Calculated properties

## amorphous InGaZnO4 (cooled at 270 K/ps), O atom (of those within 4 Å) whose 1s level changes most at interstitial H (charge -1)
LAK ΔSCF on r2SCAN geometries results
remark: not checked against measurements; a learned potential made the glass; without the cell's charged background, about 0.2 eV higher per unit of positive charge; some sites aren't minima in HSE06; some sites include a lasting rearrangement of the glass; most sites probably have a lower form
core-level O 1s binding-energy shift (relative to its element's mean in the defect-free film, mean over the 4 sites where it's bonded to 1 In, 1 Ga and 1 Zn): -0.17 eV
core-level O 1s binding-energy shift (relative to its element's mean in the defect-free film, mean over the 4 sites where it's bonded to 1 In, 1 Ga and 2 Zn): -0.36 eV

## amorphous HfO2 sandwiched between TiN(001) electrodes with 5.2 additional O atoms/nm², O atom (bonded to 1 Ti at 1.90 Å and 2 Hf at 1.98 to 2.38 Å; 3.0 Å from the defect's centre; 2.3 Å into the amorphous HfO2 from the electrode's outer plane) at interstitial Cl (2.3 Å into the amorphous HfO2 from the electrode's outer plane) in a stack
LAK ΔSCF on r2SCAN geometries results
remark: atoms' shifts narrowly missed their lab check; one small model of the interface; the stack has a lower, rebuilt form; includes a wider rearrangement of the stack; the shift's zero is unsure by a few tenths of an eV
core-level O 1s binding-energy shift (relative to the mean line 3 to 5.5 Å from the metal in the amorphous HfO2 without the defect): -0.35 eV

## amorphous SiO2 bearing 4.1 OH groups per square nanometer, O atom (in C4H11OSi; bonded to C and Si; accepting an H bond from O) of the adsorbed product of the step O-H* + SiMe3(OEt) → O-SiMe2(OEt)* + CH4, areal coverage of 0.69 per square nanometer
PBEsol ΔSCF on r2SCAN+rVV10 geometries results
remark: not checked against measurements; one small patch, and a learned potential made the glass; the surface is metastable, as it has a lower form; the product may have lower forms
core-level O 1s binding-energy shift (relative to O bonded to C and Si in gaseous SiMe3(OEt)): 0.59 eV

## indium zinc oxide (amorphous, 2 In per 1 Zn), O atom (of a hydroxyl; neighbours Zn at 2.02 Å (which has 4 O), Zn at 2.13 Å (5 O), In at 2.24 Å (6 O); H at 0.982 Å; 0.98 Å from the defect) at interstitial H (charge +1; as a hydroxyl; nearest metals Zn at 2.3 Å, In at 2.6 Å, In at 2.6 Å, Zn at 2.6 Å and In at 2.9 Å)
HSE06 ΔSCF on r2SCAN geometries results
remark: a learned potential made the glass; without the cell's charged background, about 0.2 eV higher per unit of positive charge
core-level O 1s binding-energy shift (relative to its element's mean in the defect-free film): 1.66 eV

## α-Al2O3, platinum at the aluminum position, charge -3, atom: O with 3 Al at 1.78 to 1.88 Å, 1 Pt at 1.96 Å and 1 O at 2.23 Å, 2.0 Å from the defect
PBEsol ΔSCF on r2SCAN geometries results
remark: such values missed their lab check
core-level O 1s binding-energy shift (relative to the perfect crystal): -1.54 eV

## fluorinated m-HfO2(001) with 7.6 bridging F/nm², O atom (bonded to H and C, and to Hf of the surface; donating an H bond to O) of intact adsorbed MeOH, areal coverage of 0.95 per square nanometer
PBEsol ΔSCF on r2SCAN+rVV10 geometries results
remark: not checked against measurements; one of several forms of this termination; the surface is metastable, as it has a lower form
core-level O 1s binding-energy shift (relative to O bonded to H and C in gaseous MeOH): 0.20 eV

## amorphous indium gallium zinc oxide with an atomic ratio of In:Ga:Zn = 5:1:6, O atom (neighbours Zn at 1.93 Å (which has 4 O), In at 2.07 Å (5 O), In at 2.12 Å (5 O)), quenched structure 4, no defects
r2SCAN ΔSCF results
remark: not checked against measurements; a learned potential made the glass
core-level O 1s binding-energy shift (relative to its element's mean in the defect-free film): -0.14 eV

## SiO2 on 4H-SiC(11-20), O atom (bonded to 2 Si at 1.63 to 1.64 Å with an angle of 125°; 2.8 Å from the defect's centre; 0.6 Å into the amorphous SiO2 from the interface) at a C dangling bond (backed by three Si) with added F (charge 0; 0.2 Å into the 4H-SiC from the interface) in a stack
PBEsol ΔSCF on HSE06 geometries results
remark: atoms' shifts narrowly missed their lab check; one small model of the interface
core-level O 1s binding-energy shift (relative to the mean line inside the amorphous SiO2 without the defect): -0.98 eV
initial-state part of the O 1s shift (relative to the mean line inside the amorphous SiO2 without the defect): -0.13 eV
final-state (screening) part of the O 1s shift (relative to the mean line inside the amorphous SiO2 without the defect): -0.85 eV